[mBEEF] LaPdCuSn2 in P2_1/m, (100) slab, 9.1 Å film: density of states within about 0.2 eV of the Fermi level = 0.610 states/eV per atom
[r²SCAN] Ca3MgAg2 in P4/mmm, (101) slab, 10.4 Å film: density of states within about 0.2 eV of the Fermi level = 0.716 states/eV per atom
[vdW-DF3-opt1] BaNiZnAs2 in I-4m2, (100) slab, 4.1 Å film: density of states within about 0.2 eV of the Fermi level = 0.822 states/eV per atom
[optB88-vdW] PdNi2B in Cmcm, (001) slab, 13.3 Å film: density of states within about 0.2 eV of the Fermi level = 0.622 states/eV per atom